Zr2CrZn (P4/mmm), (1 1 0) facet, t_film = 9.2 Å by HSE06 -> net magnetic moment μ 0.54 μB per atom
chalcopyrite cadmium silicon phosphide, Gd_Cd center, 1-in-8 replacement by HSE12 (remark: doubtful) -> total spin moment m_s of the cell 7.75 μB, largest single-site spin moment (m_max) 7.200 μB
Pt3Pd2Zn4 (P-3m1), (10-11) facet, t_film = 10.1 Å by LDA -> DOS near E_F (about ±0.2 eV) 0.360 states/eV per atom
Ga2Se2Te (I41md) by HSE06 -> heat of formation -0.63 eV atom⁻¹
SrScAs (I4/mmm), Na_Sr center, 1-in-10 replacement by r2SCAN+SOC -> DOS near E_F (about ±0.4 eV) 0.900 states/eV per atom
MgZn3Te4, (11-20) thin film, around 11 Å in thickness by optPBE-vdW -> electron affinity 3.54 eV
Y3GaSe2 (Immm), (0 1 0) facet, t_film = 5.7 Å by HSEsol -> theoretical VBM–CBM gap 0.00 eV
Zr3IrNi2Zn3 (P-62m) by SevenNet-l3i5 (machine-learned potential) -> volume 16.5 Å^3/atom